Simulation summary

## Ge(111):H (1 H per top Ge), etch step (*Ge)3GeH + H2O(g) → (*Ge)3Ge(OH) + H2(g) (H2O replacing H), 1.25 nm² surface cell
r²SCAN+rVV10 results
Ge-O distance at the transition state (a bond that the reaction forms): 2.07 Å
H-H distance at the transition state (a bond that the reaction forms): 1.06 Å
scissile O–H bond length in the transition structure: 1.18 angstrom
scissile Ge–H bond length in the transition structure: 1.96 angstrom
lower limit of the transition-state imaginary vibrational frequency: 1279 cm^-1

## Si0.5Ge0.5(100)(2×1) with one H per dimer atom, etch step (*Ge)2Ge(OH)2 + H2O(g) + H2O(g) → (*Ge)Ge(OH)3 + *GeH + H2O(g) (H2O breaking the Ge-Ge back bond, with a second H2O as the proton's relay; once the site has reacted with 1 H2O), 1.22 nm² surface cell
r²SCAN+rVV10 results
remark: one random arrangement of the alloy
germanium-oxygen distance in the transition-state geometry, for the bond that forms: 1.84 angstrom
oxygen-hydrogen distance in the transition-state geometry, for the bond that forms: 1.04 angstrom
germanium-hydrogen distance in the transition-state geometry, for the bond that forms: 1.83 angstrom
O–H distance at the saddle point, shorter of two bonds broken by the reaction: 1.22 angstrom
O–H distance at the saddle point, longer of two bonds broken by the reaction: 1.46 angstrom
Ge-Ge distance at the transition state, a bond that the reaction breaks: 3.77 angstrom